DFT results

With r²SCAN+rVV10, we obtain for a wurtzite GaN(0001) film sandwiched between N-terminated TaN(111) electrodes under short-circuit conditions (8 cation planes thick, rock-salt TaN strained to fit the film, abrupt single-domain model, at the interface that the polarization points away from) (remark: not checked against measurements; an electrode reconstructed) an areal density of contacts from the film's N to the electrode's Ta of 11.4 per nm², a shortest length of contacts from the film's N to the electrode's Ta of 2.21 Å, a mean length of contacts from the film's N to the electrode's Ta of 2.21 Å, an areal density of contacts from the film's Ga to the electrode's Ta of 34.2 per nm², a shortest length of contacts from the film's Ga to the electrode's Ta of 3.40 Å and a mean length of contacts from the film's Ga to the electrode's Ta of 3.40 Å.